Computed values

| Formula | Space group | Method | Remark | Result |
|---|---|---|---|---|
| tetragonal TiV$_{2}$N | P4/nmm | r2SCAN | - | spin polarisation of the current, negative for the minority spin 0.00 %; lowest plasma frequency of any direction 1.91 eV; highest plasma frequency of any direction 3.42 eV; resistivity times mean free path 16.2 10⁻¹⁶ Ω m²; resistivity times mean free path, along the best axis 13.4 10⁻¹⁶ Ω m²; resistivity times mean free path, along the worst axis 28.1 10⁻¹⁶ Ω m² |
| Ti2Si2O7 | C2/m | r2SCAN | - | density 3.61 g/cm³; energy above competing phases 39 meV/atom; cohesive energy 6.56 eV/atom |
| cubic Ti$_{7}$TaN$_{8}$ | Fm$\bar{3}$m | the bands' velocities (r2SCAN, with PBEsol's spin-orbit correction) | - | plasma energy in r2SCAN, with any correction for spin-orbit coupling 7.70 eV |
| rhombohedral NiMnF$_{6}$ | R$\bar{3}$ | r2SCAN+U, Reuss's bound at 300 K | - | Reuss bulk modulus at 300 K by r2SCAN+U 30.4 GPa |
| tetragonal Cd$_{5}$OS$_{4}$ | I$\bar{4}$ | r2SCAN | - | formation energy -0.86 eV per atom |
| orthorhombic Ti$_{3}$SnO$_{8}$(100) surface | Cmmm | r2SCAN+rVV10 | - | ionization energy 7.69 eV |
| rhombohedral Th$_{2}$BI$_{2}$ | R$\bar{3}$m | r2SCAN+rVV10 | - | volume 31.1 Å³ per atom |
| trigonal LiScSeS | P3m1 | r2SCAN | - | density 3.21 g/cm³; energy above competing phases 32 meV/atom; cohesive energy 4.67 eV/atom |
| orthorhombic YHf$_{3}$N$_{4}$ | Cmmm | r2SCAN | - | bulk modulus 252 GPa |
| orthorhombic TaNiPt$_{2}$ | Pmmn | r2SCAN | - | volume 14.5 Å³ per atom |
| rock-salt lanthanum monoxide(311) surface | Fm$\bar{3}$m | r2SCAN | - | work function 2.44 eV |
| tetragonal PbCu$_{2}$FeSe$_{4}$ | I$\bar{4}$2m | r2SCAN | without scattering by electrons or spins; metallic, and in good metals electrons carry most of the heat; the lattice part leaves out scattering by electrons, so may be too high | lattice thermal conductivity along a at 300 K by the Boltzmann equation in r2SCAN 2.91 W/(m K); lattice thermal conductivity along b at 300 K by the Boltzmann equation in r2SCAN 2.91 W/(m K); lattice thermal conductivity along c at 300 K by the Boltzmann equation in r2SCAN 2.19 W/(m K); mean lattice thermal conductivity with one isotope of each element at 300 K by the Boltzmann equation in r2SCAN 2.69 W/(m K); lattice thermal conductivity in its best direction at 300 K by the Boltzmann equation in r2SCAN 2.91 W/(m K) |
| tetragonal Mg$_{5}$Te$_{4}$S | I$\bar{4}$m2 | derived from AMSET without the carriers' screening of phonons (r2SCAN's bands fitted to HSE06's, with spin-orbit coupling), and from the phonons' Boltzmann equation (r2SCAN+rVV10) | - | peak figure of merit with electrons at 900 K for the lattice scaled from 300 K 0.104 |
| hexagonal MgMoN$_{2}$ | P6$_{3}$/mmc | r2SCAN | - | calculated least direct gap 1.78 eV |
| tetragonal Sr$_{2}$ZrO$_{4}$ | P4$_{2}$/ncm | r2SCAN, from the elastic constants | - | longitudinal sound speed of a polycrystal 6.33 km/s; shear sound speed of a polycrystal 3.41 km/s; Debye temperature from the elastic constants 453 K |
| monoclinic Cs$_{2}$Zn$_{3}$SnP$_{4}$ | Cm | r2SCAN+rVV10, from the elastic constants | - | longitudinal sound speed of a polycrystal 4.32 km/s; shear sound speed of a polycrystal 2.53 km/s; Debye temperature from the elastic constants 282 K |